Simulation summary

WTeMo2O12 (I4mm); SevenNet-l3i5 (machine-learned potential) (remark: doubtful: the cell and its end members may not have kept one structure); alloy formation enthalpy from the P4mm parent compounds WMoO6 and TeMoO6 -3.500 meV per atom